With DFT (r2SCAN), we obtain for CuPt-ordered InSb0.5As0.5 a cell volume per atom of 31.8 Å3/atom.

Calculations on Mg4CoNiO6 (C2/m) with HSE03 yield an electron effective mass m* of 4.63 m0.